Calculated properties

According to SevenNet-l3i5 (machine-learned potential), rhombohedral BeCd3S2Te2 [No. 160] has a lowest optical phonon at the zone centre (negative if imaginary) of 25.18 cm⁻¹.
At the PET-OMat-S (machine-learned potential) level, rhombohedral IrRh2Pt [No. 166] shows an energy of formation of 0.0 eV/atom.
According to GGA-PBEsol, monoclinic Lu4S5O3 [No. 8] (remark: doubtful) has a mean electron mass of 1.45 m_e.
According to HISS, the (11-20) face of rhombohedral KUF6 [No. 148] (film thickness 3.8 Å) has a calculated band gap of 6.1 eV.
According to HSE, the (010) face of monoclinic Sr3Mg2Al4 [No. 12] (film thickness 9.6 Å) has a density of states within about 0.2 eV of the Fermi level of 0.408 states/eV per atom.
According to mBEEF, a sheet of HfSn4SSe9 (remark: doubtful) has an electron affinity of 5.7 eV.
According to HSE, Au substituting for Sc in wolframite-type ScNbO4 [P2/c] (1 in 4) has a substitution energy of 11.7 eV.
At the r²SCAN level, a neutral B-site vacancy (site 1 of 2) in tetragonal MgScCo4B4 [No. 123] (40-atom supercell, referenced to the pure elements) shows a defect formation energy of 2.2 eV.